formula  space group  theory  calculated bandgap [eV]
Cl6 O1 Se1 W1  C2, No. 5  HSE  1.20
Ba5H2O2I4  Cmcm  r2SCAN+rVV10  4.14
TlClO2  Cmcm  DD-r2SCANH with spin-orbit coupling  3.29
orthorhombic Ta$_3$N$_5$  -  HSE  2.26
calcium magnesium antimonide CaMg$_2$Sb$_2$  No. 164  DD-RSH-CAM with spin-orbit coupling  1.28
potassium rhodium arsenide K$_3$RhAs  No. 129  GGA-PBEsol  0.00
KrCl$_2$  No. 72  r2SCAN+D3  2.58
GaGeSe  No. 166  an optimally tuned hybrid with spin-orbit coupling  1.13
SnAs$_2$Se$_4$  No. 166  HSE  0.58
lithium cadmium vanadium oxide LiCdVO$_4$  No. 82  r²SCAN  3.18
CaCoSn3  Pm-3m  r²SCAN  0.00
lithium niobium nitride Li$_2$NbN$_2$  No. 164  r²SCAN  0.00